First-principles data

Formula  Space group  Method  Mean Co 2p3/2 binding energy with a core hole [eV]  Range of the Co 2p3/2 binding energies over the sites [eV]
Co4 Fe1 Ga2 V1  I4<sub>1</sub>/amd  r2SCAN, with a core hole  778.43  0.00